Computed values

gaseous tetrakis(dimethylamino)silane (Si(NMe2)4), N atom (bonded to 2 C and Si; one of 4 alike), isolated molecule
functional: RPBE ΔSCF on r²SCAN+rVV10 geometries
N 1s core-electron binding energy (CEBE) relative to vacuum after calibration to a single measured line: 403.51 eV
N 1s core-level shift with respect to N bound to 3 H atoms in gaseous NH$_{3}$: -2.01 eV

gaseous (3-aminopropyl)triethoxysilane (APTES), N atom (bonded to 2 H and C), isolated molecule
functional: RPBE ΔSCF on r²SCAN+rVV10 geometries
N 1s core-electron binding energy (CEBE) relative to vacuum after calibration to a single measured line: 404.51 eV
N 1s core-level shift with respect to N bound to 3 H atoms in gaseous NH$_{3}$: -1.01 eV

β-Si$_{3}$N$_{4}$(0001) surface with 6.0 NH$_{2}$ and 6.0 NH groups per nm², N atom (in H4HfN2; bonded to 2 H and Hf; one of 2 alike) of the adsorbed product of the step N-H* + N-Hf(NH2)3* → (N)2Hf(NH2)2* + NH3 (earlier: HfCl4 binds at N-H and loses Cl as HCl, then NH3 replaces the grafted group's Cl with NH2, releasing HCl (three times)), coverage 0.67 per nm²
functional: HSE06 ΔSCF on r²SCAN+rVV10 geometries
remark: its lab check passed, but had no case like this; the product may have lower forms
N 1s core ionization energy (relative to the vacuum level of the surface with no adsorbate, calibrated using one experimental peak): 401.39 eV
XPS chemical shift of N 1s from the substrate component: 0.95 eV

gaseous nitric acid (HNO3), N atom (bonded to 3 O), isolated molecule
functional: PBEsol ΔSCF on r²SCAN+rVV10 geometries
N 1s core-electron binding energy (CEBE) relative to vacuum after calibration to a single measured line: 414.21 eV
N 1s core-level shift with respect to N bound to 3 H atoms in gaseous NH$_{3}$: 8.69 eV

half-monolayer (2×1) phase of O in triply coordinated sites on Mo(110), N atom (bonded to 3 Si) of intact adsorbed trisilylamine, coverage 0.89 per nm²
functional: r²SCAN ΔSCF on r²SCAN+rVV10 geometries
remark: its lab check passed, but had no case like this; at best metastable, as a reacted form is lower
N 1s BE (vs. E$_{F}$, one-point calibration to experiment): 398.12 eV

gaseous tetrakis(diethylamido)titanium (Ti(NEt2)4), N atom (bonded to 2 C and Ti; one of 4 alike), isolated molecule
functional: HSE06 ΔSCF on r²SCAN+rVV10 geometries
N 1s core-electron binding energy (CEBE) relative to vacuum after calibration to a single measured line: 402.50 eV
N 1s core-level shift with respect to N bound to 3 H atoms in gaseous NH$_{3}$: -3.02 eV

pristine Ru(0001), N atom (bonded to 2 C and Si) of intact adsorbed SiH3(NiPr2), coverage 0.99 per nm²
functional: PBEsol ΔSCF on r²SCAN+rVV10 geometries
remark: its lab check passed, but had no case like this; at best metastable, as a reacted form is lower
N 1s BE (vs. E$_{F}$, one-point calibration to experiment): 398.26 eV

Si(100)-p(2×2) (clean, buckled dimers), N atom (bonded to 2 C and Zr, and to Si of the surface; one of 2 alike) of intact adsorbed ZrCp(NMe2)3, coverage 0.85 per nm²
functional: r²SCAN ΔSCF on r²SCAN+rVV10 geometries
remark: its lab check passed, but had no case like this; partly dissociated, with a bond stretched by over 18%
N 1s core ionization energy (relative to the vacuum level of the surface with no adsorbate, calibrated using one experimental peak): 404.34 eV